crystal & functional & remark & migration barrier of the pair of substitutional Pt and a vacancy on Ir sites (along [001]) [eV] & migration barrier of the pair of substitutional Pt and a vacancy on Ir sites (along [1-20]) [eV] & migration barrier of the Pt interstitial or interstitialcy (along [001]) [eV] & migration barrier of the Pt interstitial or interstitialcy (along [1-20]) [eV] \\
\hline
Pt grain-boundary diffusion in fcc Ir along the Σ5 (210)[001] symmetric tilt boundary & r2SCAN meta-GGA & this method missed its lab check & 1.79 & 1.93 & 1.56 & 2.09 \\